Calculated properties

When Ba₃CdSi₂ [P2₁/c, no. 14] is calculated with HSE06 hybrid DFT, the formation enthalpy is -0.32 eV per atom.
We ran r2SCAN meta-GGA on CNTa₂ [P6₃/mmc, no. 194] and found that its compression modulus is 341 GPa.